DFT results

The neutral point defect V_Sb (next to 4 In) in In₂Al₃As₃Sb₂ in Imm2, No. 44 (50-atom cell, from the pure elements) was studied in SOGGA11, where its E_form equals 0.03 eV.
The point defect Cd_Al (site 5 of 5) in Ag₃Al₅ in P4mm, No. 99 (1 in 20) was studied in HSEsol, where its DOS near EF (about ±0.4 eV) equals 0.235 states/eV per atom.
Within r2SCAN+rVV10, a LaNiSiN(100) slab in P4/nmm, No. 129 (5.7 Å film) is found to have a work function φ of 3.05 eV.
Within MACE-MPA-0 (machine-learned potential), TaWN₂ in Pc, No. 7 is found to have an energy relative to the composition-weighted average of WN and TaN in their I41md forms of -10.79 meV per atom.
TiCu₂F₈ in P3̄m1, No. 164 was studied in HSE12s, where its highest spin magnetic moment among all atomic sites equals 0.908 μB.
a Sc₂AsTe(101̄0) slab in R3̄m, No. 166 (11.3 Å film) was studied in PET-OMat-S (machine-learned potential), where its γ_surf equals 1.16 J m⁻².
Within MS-B86bl, the neutral point defect V_O (site 3 of 12) in RbHSeO₄ in P1, No. 1 (42-atom cell) is found to have a theoretical maximum gap around the Fermi energy of 3.539 eV and a theoretical energy gap between occupied and unoccupied states of 3.539 eV.
The (100) surface of Y4CS3 in I4/mmm (13.4 Å film) was studied in r2SCAN+D3(BJ), where its DOS near EF (about ±0.2 eV) equals 0.344 states/eV per atom.
Within PBEsol, a Pd₅Au₄Ag₂(010) slab in P1̄, No. 2 (9.6 Å film) is found to have a theoretical band gap of 0.00 eV.
Within AM05, ZrNbIr₁₀ in C2/m, No. 12 is found to have a DOS near EF (about ±0.4 eV) of 0.779 states/eV per atom.
Hf₄NbVGe₄ in P4/m, No. 83 was studied in optB88-vdW (remark: doubtful: it includes the strain energy of another functional's geometry), where its enthalpy of formation equals -0.54 eV/atom.
Within MACE-MPA-0 (machine-learned potential), the point defect Pd_Al in fluorite-type PtAl₂ in Fm3̄m, No. 225 (1 in 16) is found to have a substitutional energy of 1.20 eV.
A neutral Cs vacancy in Cs2ZnS2 in Ibam (30-atom cell) was studied in HSE06, where its theoretical maximum gap around the Fermi energy equals 2.957 eV, its theoretical energy gap between occupied and unoccupied states equals 0.548 eV, its net spin magnetic moment per cell equals 1 μB and its highest spin magnetic moment among all atomic sites equals 0.295 μB.
The point defect Se_Sb in SrCa₈Sb₆ in R3̄, No. 148 (1 in 12) was studied in PBEsol, where its substitutional energy equals -0.81 eV.
Within r2SCAN, Mg3HfNi4 in P4/mmm is found to have a mean atomic volume of 14.4 Å3/atom.
Within LDA, a Mg₃Sc₄Al(110) slab in P4/mmm, No. 123 (7.4 Å film) (remark: doubtful: it includes the strain energy of another functional's geometry) is found to have a γ_surf of 1.37 J m⁻².
Within HISS, a (010) film of CaAgGe2 (about 8 Å thick (on the ordered crystal's own axes)) is found to have a theoretical band gap of 0.00 eV.
Within HSE06, the point defect Ni_Au in Ba₅Rh₂Au in Fmmm, No. 69 (1 in 4) is found to have a DOS near EF (about ±0.4 eV) of 0.521 states/eV per atom.
Within optB88-vdW, the neutral point defect V_Ga in La₄GaSb in C2/c, No. 15 (24-atom cell, from the pure elements) (remark: doubtful: it includes the strain energy of another functional's geometry) is found to have an E_form of 2.18 eV.
Pt4Ni3PdGe4 in I-42m was studied in PET-OMat-S (machine-learned potential), where its Voigt–Reuss–Hill shear modulus equals 23.06 GPa, its Hill-averaged Young's modulus equals 66.29 GPa, its largest normal-mode wavenumber at the simulation cell's Brillouin-zone center equals 290.3 cm^-1, its energy relative to the composition-weighted average of PtNiGe and PtPdGe in their P4/nmm forms equals 10.97 meV per atom and its Hill-averaged Poisson ratio equals 0.438.
Within r2SCAN+D3(BJ), the neutral point defect V_Se (next to 6 Sr) in Sr₃Bi₂Se₆ in R3̄m, No. 166 (33-atom cell, from the pure elements) is found to have an E_form of 5.18 eV.
Within r2SCAN, a neutral Cu-on-Ni antisite (6-fold site) in CuCo3Ni2S8 in R3m (28-atom cell, from the pure elements) is found to have an E_form of 1.26 eV.
a CaNi₄Sn₂(101) slab in I4/mcm, No. 140 (10.9 Å film) was studied in LDA, where its work function φ equals 4.11 eV.
The neutral point defect V_Cd (site 2 of 2) in MgCd₂Zn₃Se₆ in P3m1, No. 156 (36-atom cell) was studied in PBEsol0, where its theoretical maximum gap around the Fermi energy equals 0.923 eV and its theoretical energy gap between occupied and unoccupied states equals 0.000 eV.